- hexagonal La2O3(0001) with no adsorbed species, reaction La* + 3 CH3COOH(g) → La vacancy holding 3 H + La(CH3COO)3(g) at a top La atom (originally bonded to 6 O), 1.20 nm² surface cell: r2SCAN+rVV10 (remark: this method missed its lab check on which materials etch) overall ΔE per removed atom -1.44 eV
- NiF2(110), reaction Ni* + 2 F* + 2 HCOOH(g) → Ni vacancy + Ni(HCOO)2(g) + 2 HF(g) at a top Ni atom (originally bonded to 5 F), 1.20 nm² cell: ωB97M-V//r2SCAN+rVV10 (remark: r2SCAN+rVV10 missed its lab check on which materials etch; another spin state is close in energy) overall ΔE per removed atom 4.85 eV
- bulk MnCl2 crystal (space group R-3m), etch reaction MnCl2(s) + H2(g) → MnHCl(g) + HCl(g): r2SCAN+rVV10 overall ΔE per removed atom 4.04 eV
- bulk BaF2 crystal (space group Fm-3m), etch reaction BaF2(s) + 2 CH3OH(g) → Ba(OCH3)2(g) + 2 HF(g): RPBE//r2SCAN+rVV10 (remark: only r2SCAN+rVV10 has a lab check's verdict) overall ΔE per removed atom 4.33 eV
- six-coordinated surface site of GaF3(01-12), reaction Ga* + 3 F* + 2 H(Me2amd)(g) → Ga vacancy + GaF(Me2amd)2(g) + 2 HF(g) (Me2amd = N,N'-dimethylacetamidinate) at a top Ga atom (originally bonded to 6 F), 2.01 nm² surface cell: ωB97M-V//r2SCAN+rVV10 (remark: r2SCAN+rVV10 missed its lab check on which materials etch) overall ΔE per removed atom 3.94 eV
- (110) CuCl, reaction Cu* + Cl* + CH4(g) → Cu vacancy + Cu(CH3)(g) + HCl(g) at a top Cu atom (originally bonded to 3 Cl), 1.60 nm² surface cell: rev-vdW-DF2//r2SCAN+rVV10 (remark: r2SCAN+rVV10 missed its lab check on which materials etch; the whole slab distorted, so it may not be the real surface) overall ΔE per removed atom 3.79 eV
- bulk ZrF4 crystal (space group C2/c), etch reaction ZrF4(s) + 2 H2O(g) → ZrF2(OH)2(g) + 2 HF(g): r2SCAN+rVV10 overall ΔE per removed atom 3.69 eV
- α-PdCl2 (110) surface, reaction Pd* + 2 Cl* + H(Me2amd)(g) → Pd vacancy + PdCl(Me2amd)(g) + HCl(g) (Me2amd = N,N'-dimethylacetamidinate) at a top Pd atom (originally bonded to 4 Cl), 1.55 nm² surface cell: HSE06-D3(BJ)//r2SCAN+rVV10 (remark: r2SCAN+rVV10 missed its lab check on which materials etch) overall ΔE per removed atom 4.95 eV
- bulk Y2O3 crystal (space group Ia-3), etch reaction 1/2 Y2O3(s) + 3 Hacnac(g) → Y(acnac)3(g) + 1.5 H2O(g) (acnac = 4-iminopent-2-en-2-olate): r2SCAN+rVV10 overall ΔE per removed atom 0.79 eV
- CoCl2(10-14) with one added CoCl2 unit, reaction Co* + 2 Cl* + HI(g) → CoClI(g) + HCl(g) at the added Co atom (originally bonded to 4 Cl), 1.49 nm² surface cell: rev-vdW-DF2//r2SCAN+rVV10 (remark: r2SCAN+rVV10 missed its lab check on which materials etch; its electronic state is in doubt) overall ΔE per removed atom 1.07 eV
- bulk SrF2 crystal (space group Fm-3m), etch reaction SrF2(s) + TMEDA(g) → SrF2(TMEDA)(g) (TMEDA = tetramethylethylenediamine): ωB97M-V//r2SCAN+rVV10 (remark: only r2SCAN+rVV10 has a lab check's verdict) overall ΔE per removed atom 3.09 eV
- bulk MgF2 (space group P42/mnm), etch reaction MgF2(s) + 2 HI(g) → MgI2(g) + 2 HF(g): ωB97M-V//r2SCAN+rVV10 (remark: only r2SCAN+rVV10 has a lab check's verdict) overall ΔE per removed atom 3.63 eV